W(110) slab with a p(2×1) array of O adatoms in threefold-coordinated hollows (½ monolayer), surface W atom (bonded to O and 10 W, and to O of the adsorbate; 1.2 Å below the adsorbate-free surface's top heavy atom; one of 2 alike) beside reacted HCOOH (split into CH2O (on W) and O (on W)), at a coverage of 0.88/nm²; r²SCAN ΔSCF on r²SCAN+rVV10 geometries (remark: its lab check passed, but had no case like this; other products may be lower); W 4f7/2 core-level binding energy (CLBE, Fermi-level reference, aligned to one measured peak) 31.71 eV; W 4f7/2 binding energy shift relative to the substrate peak 0.32 eV; initial-state contribution to the W 4f7/2 core-level shift relative to the substrate peak 0.42 eV; final-state contribution to the W 4f7/2 core-level shift relative to the substrate peak -0.10 eV